Calculated properties

r²SCAN gives heavily tin-doped BAs (F-43m, 2.3×10²¹ dopant atoms/cm³ on 6.25% of the boron sites) (neutral dopants in a periodic supercell, undoped r2SCAN lattice parameters) (remark: not checked against measurements) a Δ_SOC(EF − EC) for the undoped host with rigid bands at the same electron concentration n of 0.000 eV. LAK ΔSCF on r²SCAN geometries gives a Zn atom (with a share of the trapped electrons; neighbours O at 1.92, 1.99 and 2.04 Å; nearest metal Zn at 2.51 Å; 1.68 Å from the defect) at an O vacancy (charge 0; the missing O was bonded to 1 In, 1 Ga and 2 Zn; nearest metals Zn at 1.7 Å, In at 1.7 Å, Zn at 1.8 Å, Ga at 2.4 Å and Ga at 3.6 Å) in amorphous phase of In-Ga-Zn-O with 1:4:1 cation stoichiometry (remark: not checked against measurements; a learned potential made the glass) a core-electron binding energy shift ΔCEBE of Zn 2p from the Zn mean in the defect-free film of 0.01 eV. r²SCAN gives an O atom (bonded to 3 In and 1 Ga; 3.38 Å from the defect) at interstitial H (charge -1; as H on metal; nearest metals In at 1.8 Å, In at 2.0 Å, Ga at 3.1 Å, Ga at 3.5 Å and Ga at 3.7 Å) in amorphous In-Ga oxide (In:Ga = 1:1) (remark: such values missed their lab check; a learned potential made the glass; usually not the lowest form at this charge) a ¹⁷O QCC (C_Q) of 1.96 MHz and an EFG asymmetry parameter η of 0.61. LAK on r²SCAN geometries gives an O atom (bonded to 1 In and 2 Ga; 3.87 Å from the defect) at interstitial H (charge +1; as a hydroxyl; nearest metals In at 2.4 Å, In at 2.4 Å, In at 3.0 Å, Ga at 3.1 Å and Ga at 3.1 Å) in amorphous indium gallium oxide with an atomic In:Ga ratio of 2:1 (remark: such values missed their lab check; a learned potential made the glass) a ¹⁷O QCC (C_Q) of 2.90 MHz. HSE06 on r²SCAN geometries gives an O atom (bonded to 2 In and 2 Zn; 3.80 Å from the defect) at interstitial H (charge -1; as H on metal; nearest metals Zn at 1.6 Å, Zn at 1.7 Å, Ga at 2.5 Å, Zn at 2.5 Å and Ga at 3.0 Å) in amorphous phase of In-Ga-Zn-O with 2:1:3 cation stoichiometry (remark: such values missed their lab check; a learned potential made the glass; usually not the lowest form at this charge) a ¹⁷O QCC (C_Q) of -2.13 MHz. LAK on r²SCAN geometries predicts that InSb (F-43m) with Cd on 6.25% of the In sites (9.0×10²⁰ cm⁻³) (periodic array of neutral dopants, at the undoped r2SCAN+rVV10 lattice, no spin-orbit coupling) (remark: not checked against measurements) has a band velocity at the Fermi surface normalized to the undoped band's (corrected for the dopant array's band folding) of 1, a spectral weight of the unfolded band at the Fermi surface of 89 %, a Cd-projected weight of the band at EF of 3.0 % and a pre-doping band weight on the replaced atom at EF of 1.4 %. r²SCAN+rVV10 predicts that a polar Pca2_1 ZrO₂(111) slab between the (0001) faces of two ruthenium electrodes shorted together (6 cation planes thick, hcp Ru strained to fit the film, abrupt single-domain model, polarization counted from cubic fluorite, polarized from bottom to top, with one O vacancy just above cation plane 1 from the bottom (by its place in the cubic fluorite), on a site that is fourfold in the bulk, one per 46 Å², neutral cell) (remark: not checked against measurements; includes a local reversal of the film's polarization) has an uncorrected vacancy formation energy referenced to O₂ at 0 K of 4.98 eV. HSE06 gives interstitial H in zirconium orthosilicate (space group I4₁/amd) (net magnetization 0 μB (q = +1), 1 μB (q = 0)) (remark: one charge is never the lowest (negative U)) a (+1/0) level relative to the valence band maximum of 5.82 eV and a (+1/0) level's depth below the conduction band minimum of 0.64 eV. PBEsol gives Nb substituting for Hf in a TiN(001)/monoclinic HfO₂(010)/TiN(001) stack carrying 7.5 extra O atoms per nm² (3.0 Å from the electrode surface plane at interface 1, coordinated by 7 O, 9.4×10¹³ cm⁻²) (remark: one site in one model; only its sign was checked against measurements) a shift in electron barrier height (positive if the EWF increases) of -0.10 eV. RPBE at r²SCAN's lattice gives a Mg dopant on a Ga site paired with a Fe dopant on a Ga site in wurtzite gallium(III) nitride (space group P6₃mc) (charge -1, Cs symmetry, local vibrational mode: the 3rd highest of 3, in a phonon gap) (remark: its lab check passed, but had no case like this) an ω_harm of 356 cm^-1. ωB97X-D3(BJ) gives the gas-phase protolysis Mo((CH3)3CN)2(N(CH3)2)2 + HCOOH → Mo((CH3)3CN)2(N(CH3)2)(HCOO) + HN(CH3)2 an entropy of reaction at 298 K and 1 bar of -11.7 J/(mol K) and a ΔZPVE from reactants to products of 4.7 kJ mol⁻¹. PBEsol (partly with r²SCAN force constants) + T-matrix predicts that a P dopant on an Al site in cubic aluminum antimonide (charge state q = 0) (remark: not checked against measurements; from a small supercell, whose images affect the defect strongly) has a first (lowest) phonon-scattering resonance frequency, from phase shifts, whether sharp or broad of 1.2 THz. DD-RSH-CAM predicts that a Bi dopant on a Mg site in ordered Mg₀.₇₅Cd₀.₂₅Te (space group P-43m) (ordered alloy) has a q_min (lowest stable charge state) of -1 e. PBEsol on r²SCAN geometries predicts that Al on B's site in NbB2 (space group P6/mmm) (remark: not checked against measurements) has a dissolution energy of Al with elemental bulk Al and B as reference states of 3.83 eV. RPBE on r²SCAN geometries gives Re substituting for Ti in amorphous Ti₃₅Al₁₅N₅₀ (averaged over sites) (remark: not checked against measurements; a learned potential made the glass; some hops don't start from their lowest state; sites were chosen for an easy hop of the host's atom) a barrier to jump into a neighbouring Ti vacancy of 0.71 eV. transition-state theory on RPBE with r²SCAN+rVV10's prefactor gives an isolated Hf adatom at the B-type step (triangular microfacet) on Al(111) (remark: the same calculation in r2SCAN+rVV10 missed its lab check on barriers; the adatom is metastable, as it's lower once it enters or rearranges the surface; only a scale, as the barrier is under 3 kT) an on-terrace surface-diffusion hopping rate per path at 400 °C of 1e+11 s⁻¹.